Calculated properties

compound & space group & case & experiment & theory & remark & result \\
\hline
Ba2PdS & R-3m, no. 166 & - & - & MACE-MPA-0 (machine-learned potential) & - & shear modulus (Hill average) 14.24 GPa; Young's modulus (Hill average) 36.70 GPa; elastic constant C11 47.18 GPa; elastic constant C12 16.84 GPa; elastic constant C13 21.05 GPa; elastic constant C33 48.33 GPa \\
Bi4STe5 & Cm & - & - & MACE-MPA-0+D3(BJ) (machine-learned potential) & - & shear modulus (Hill average) 17.15 GPa; Young's modulus (Hill average) 44.57 GPa; Poisson's ratio (Hill average) 0.299 \\
Mg2LaBiO6 & R3, no. 146 & - & - & MACE-MPA-0 (machine-learned potential) & - & shear modulus (Hill average) 52.49 GPa; Young's modulus (Hill average) 134.2 GPa; elastic constant C11 202.2 GPa; elastic constant C12 88.33 GPa; elastic constant C13 55.48 GPa; elastic constant C33 136.1 GPa \\
Ba2ScN4 & I4/mmm, no. 139 & - & - & SevenNet-l3i5 (machine-learned potential) & - & shear modulus (Hill average) 22.74 GPa; Young's modulus (Hill average) 60.64 GPa; elastic constant C11 125.2 GPa; elastic constant C12 32.29 GPa; elastic constant C13 32.40 GPa; elastic constant C33 103.4 GPa \\
Na2SiN2 & C2/m, no. 12 & - & - & DFT (PBEsol) & - & shear modulus (Hill average) 13.30 GPa; Young's modulus (Hill average) 36.03 GPa; Poisson's ratio (Hill average) 0.355; longitudinal speed of sound in a polycrystal 5.178 km/s; transverse speed of sound in a polycrystal 2.456 km/s; elastic Debye temperature 330.8 K \\
Ag8Cd & I4/mmm, no. 139 & - & - & MACE-MPA-0 (machine-learned potential) & - & shear modulus (Hill average) 24.48 GPa; Young's modulus (Hill average) 66.50 GPa; elastic constant C11 121.7 GPa; elastic constant C12 42.67 GPa; elastic constant C13 69.95 GPa; elastic constant C33 94.23 GPa \\
MgGeS2 & P4/mmm, no. 123 & - & - & PET-OMat-S (machine-learned potential) & - & shear modulus (Hill average) 44.52 GPa; Young's modulus (Hill average) 109.7 GPa; elastic constant C11 127.2 GPa; elastic constant C12 55.78 GPa; elastic constant C13 25.03 GPa; elastic constant C33 148.9 GPa \\
Yb2NiPdSb2 & P-4m2 & - & - & SevenNet-l3i5 (machine-learned potential) & - & shear modulus (Hill average) 21.28 GPa; Young's modulus (Hill average) 57.83 GPa; elastic constant C11 99.96 GPa; elastic constant C12 58.63 GPa; elastic constant C13 48.31 GPa; elastic constant C33 105.8 GPa \\
CuAu-I ordered In0.5Ga0.5As & - & - & - & DFT (r2SCAN) & - & shear modulus (Hill average) 36.57 GPa; Young's modulus (Hill average) 92.29 GPa; elastic constant C11 119.8 GPa; elastic constant C12 24.94 GPa; elastic constant C13 47.93 GPa \\
InGeP & R3m, no. 160 & - & - & PET-OMat-S (machine-learned potential) & - & shear modulus (Hill average) 17.70 GPa; Young's modulus (Hill average) 44.96 GPa; elastic constant C11 76.40 GPa; elastic constant C12 21.87 GPa; elastic constant C13 14.73 GPa; elastic constant C33 47.56 GPa \\
ordered ScSi0.25Ge0.75 & Cm, no. 8 & - & - & SevenNet-l3i5 (machine-learned potential) & - & shear modulus (Hill average) 37.97 GPa; Young's modulus (Hill average) 100.5 GPa; Poisson's ratio (Hill average) 0.324; longitudinal speed of sound in a polycrystal 5.608 km/s; transverse speed of sound in a polycrystal 2.862 km/s; elastic Debye temperature 357.4 K \\
In2Al3AsSb4 & R3m, no. 160 & - & - & DFT (r2SCAN) & - & shear modulus (Hill average) 29.27 GPa; Young's modulus (Hill average) 74.19 GPa; elastic constant C11 97.35 GPa; elastic constant C12 33.36 GPa; elastic constant C13 27.99 GPa \\
Rh5Fe & P4/mmm, no. 123 & - & - & PET-OMat-S (machine-learned potential) & not the ground state & shear modulus (Hill average) 130.4 GPa; Young's modulus (Hill average) 244.0 GPa; elastic constant C11 275.4 GPa; elastic constant C12 -56.47 GPa; elastic constant C13 9.73 GPa; elastic constant C33 174.2 GPa \\
CdPtSn & F-43m, no. 216 & - & - & MACE-MPA-0 (machine-learned potential) & - & shear modulus (Hill average) 19.32 GPa; Young's modulus (Hill average) 53.47 GPa; elastic constant C11 99.73 GPa; elastic constant C12 65.31 GPa; elastic constant C44 20.87 GPa; Poisson's ratio (Hill average) 0.384 \\
AuCu2Al & P2_1/m, no. 11 & - & - & PET-OMAD-S (machine-learned potential) & - & shear modulus (Hill average) 30.33 GPa; Young's modulus (Hill average) 84.59 GPa; energy relative to the P4/mmm structure 27.85 meV/atom; Poisson's ratio (Hill average) 0.395; longitudinal speed of sound in a polycrystal 4.035 km/s; transverse speed of sound in a polycrystal 1.683 km/s \\
RuPt4Zn & P4/mmm & - & - & PET-OMat-S (machine-learned potential) & - & shear modulus (Hill average) 87.86 GPa; Young's modulus (Hill average) 233.1 GPa; elastic constant C11 374.7 GPa; elastic constant C12 136.0 GPa; elastic constant C13 174.4 GPa; elastic constant C33 302.5 GPa \\
Co4Ni3Ag & P-4m2, no. 115 & - & - & EAM (force field) & - & shear modulus (Hill average) 52.52 GPa; Young's modulus (Hill average) 140.7 GPa; elastic constant C11 184.9 GPa; elastic constant C12 126.9 GPa; elastic constant C13 128.3 GPa; elastic constant C33 181.5 GPa \\
Dy3Li3Si2Ge & P-62m & - & - & MACE-MPA-0 (machine-learned potential) & - & shear modulus (Hill average) 44.59 GPa; Young's modulus (Hill average) 106.3 GPa; elastic constant C11 101.0 GPa; elastic constant C12 27.53 GPa; elastic constant C13 36.30 GPa; elastic constant C33 117.9 GPa \\
Y3CuS6 & P-1, no. 2 & - & - & DFT (PBEsol) & - & shear modulus (Hill average) 25.92 GPa; Young's modulus (Hill average) 68.50 GPa; Poisson's ratio (Hill average) 0.322; longitudinal speed of sound in a polycrystal 4.911 km/s; transverse speed of sound in a polycrystal 2.519 km/s; elastic Debye temperature 303.3 K \\
Pb5C2Ge3 & R3m & - & - & PET-OMAD-S (machine-learned potential) & - & shear modulus (Hill average) 17.29 GPa; Young's modulus (Hill average) 46.44 GPa; elastic constant C11 70.68 GPa; elastic constant C12 36.02 GPa; elastic constant C13 35.69 GPa; elastic constant C33 90.05 GPa \\
Zn2CrAl3O8 & R-3m, no. 166 & - & - & PET-OMat-S (machine-learned potential) & - & shear modulus (Hill average) 98.21 GPa; Young's modulus (Hill average) 250.2 GPa; elastic constant C11 327.5 GPa; elastic constant C12 114.7 GPa; elastic constant C13 101.3 GPa; elastic constant C33 372.1 GPa \\
Nb2CrMn3Co6 & C2/m, no. 12 & - & - & PET-OMat-S (machine-learned potential) & - & shear modulus (Hill average) 80.74 GPa; Young's modulus (Hill average) 210.4 GPa; Poisson's ratio (Hill average) 0.303; longitudinal speed of sound in a polycrystal 5.895 km/s; transverse speed of sound in a polycrystal 3.133 km/s; elastic Debye temperature 446.5 K \\
ZnYGaSe2Te2 & C2, no. 5 & - & - & PET-OMat-S (machine-learned potential) & - & shear modulus (Hill average) 16.30 GPa; Young's modulus (Hill average) 41.47 GPa; Poisson's ratio (Hill average) 0.272; longitudinal speed of sound in a polycrystal 3.215 km/s; transverse speed of sound in a polycrystal 1.800 km/s; elastic Debye temperature 191.9 K \\
RbCl (rubidium chloride) & Fm-3m, no. 225 & on the lattice of KCl & unstrained RbCl (Fm-3m): Young's modulus = 19 GPa (polycrystal, 298 K); unstrained RbCl (cubic, Fm-3m): C11 = 36.24 GPa (single crystal, 300 K), C12 = 6.2 GPa (298 K), C44 = 4.68 GPa (single crystal, 300 K); unstrained RbCl (rock salt, Fm-3m): shear modulus = 7.63 GPa (295 K, Hill average from single-crystal stiffnesses, ultrasonic pulse) & DFT (PBEsol) & - & shear modulus (Hill average) 9.95 GPa; Young's modulus (Hill average) 27.09 GPa; elastic constant C11 79.06 GPa; elastic constant C12 9.15 GPa; elastic constant C44 2.71 GPa \\